DFT results

Task: estimate the PBEsol result for substitutional bismuth on the palladium site (Bi_Pd) (4-fold site) in CuPd2Co3Se8 (#160) (sublattice concentration 1/4).
Answer: near-Fermi-level density of states (DOS, window half-width ≈ 0.4 eV) 0.512 states/eV per atom

Task: estimate the r²SCAN+SOC result for a neutral lanthanum-on-iridium antisite (La_Ir) in ZnIrLa (#62) (24-atom simulation cell).
Answer: near-Fermi-level density of states (DOS, window half-width ≈ 0.4 eV) 0.572 states/eV per atom

Task: estimate the HISS result for a neutral bismuth-on-magnesium antisite (Bi_Mg) in Bi2Mg (#12) (36-atom simulation cell) (remark: doubtful: the cells may differ in a second way, such as a distortion that only some of them made, so their differences needn't come from the stated change).
Answer: near-Fermi-level density of states (DOS, window half-width ≈ 0.4 eV) 0.361 states/eV per atom

Task: estimate the PBEsol result for a neutral gold-on-germanium antisite (Au_Ge) (4-fold site) in Au4MgBa2Ge3 (#115) (30-atom simulation cell).
Answer: near-Fermi-level density of states (DOS, window half-width ≈ 0.4 eV) 0.493 states/eV per atom